Computed values

Task: estimate the HSE03 result for delafossite CuInO2 [R-3m].
Answer: calculated band gap 1.49 eV

Task: estimate the HSE06@PBE result for HfZr2SiO8 [C2/m] (-2% uniaxial strain along [100]).
Answer: calculated band gap 4.47 eV

Task: estimate the DFT-PBEsol result for BaPbSn₂O₆ [P4/mmm] (+1.6% uniaxial strain along [110], other dimensions held).
Answer: calculated band gap 0.92 eV

Q: What does DFT-PBEsol give for Ga₂AlAs₃ [Imm2] (+1.5% biaxial strain in the (001) plane)?
A: The calculated band gap is 0.65 eV.

Task: estimate the DFT-PBE result for a two-dimensional (2D) nanosheet of SnS.
Answer: calculated band gap 2.32 eV

Task: estimate the DFT-PBEsol result for a two-dimensional (2D) nanosheet of SnMoS₄ (-1% biaxial strain in its plane).
Answer: calculated band gap 0.00 eV

Q: What does PBE+D3(BJ) give for Pt4S3Se3Te2 [Pm] (+3% uniaxial strain along [100])?
A: The calculated band gap is 0.00 eV.

Q: What does DFT (LDA) give for NiAgCu₂ [P2₁/m] (-1% biaxial strain in the (010) plane)?
A: The calculated band gap is 0.00 eV.

Task: estimate the HSE06@PBE result for a two-dimensional (2D) nanosheet of HfZrS₂Se₂ (-1% biaxial strain in its plane).
Answer: calculated band gap 1.31 eV

Q: What does HSE06@PBE give for chalcopyrite AgGaSe₂ [I4̄2d]?
A: The calculated band gap is 1.27 eV.
When it is measured, the band gap is 1.83 eV (direct).

Q: What does DFT (r2SCAN) give for BaCaHf₂O₆ [I4mm]?
A: The calculated band gap is 4.34 eV.

Task: estimate the DFT-PBE result for wurtzite ZnS [P6₃mc] (started as wurtzite).
Answer: calculated band gap 2.08 eV
When it is measured, the band gap is 3.91 eV (2H, 2 K, gap at Gamma).